Computed values

crystal & system & method & remark & result \\
\hline
low-cristobalite SiO$_2$(101) with 4.9 single silanol groups per square nanometre & reaction O-SiPh(OMe)2* + H2O → O-Si(OH)(OMe)2* + C6H6 (co-reactant's ligand exchange; following O-H* + SiPh(OMe)3 → O-SiPh(OMe)2* + MeOH; the grafted Si is bonded to one O of the surface), 1.63 nm² simulation cell & RPBE//r2SCAN+rVV10 & r2SCAN+rVV10 missed its lab check on barriers & forward reaction barrier from the adsorbed state 2.20 eV; ΔE‡ measured from the infinitely separated reactants 2.02 eV; barrier for the back reaction of the adsorbed products 2.76 eV \\
otherwise adsorbate-free Si(001)-(2×1) & reaction SnH2* → SnH* + H* (decomposition of an adsorbed fragment; the group's H moves to a surface Si atom that is bonded to its site) bridging neighbouring atoms of two dimers in one row (Si and Si), 2.36 nm² simulation cell & rev-vdW-DF2//r2SCAN+rVV10 & r2SCAN+rVV10 missed its lab check on barriers; a state with two lone dangling bonds may have a lower, spin-polarized form & activation energy E$_a$ 0.30 eV; E$_a$,rev 0.97 eV \\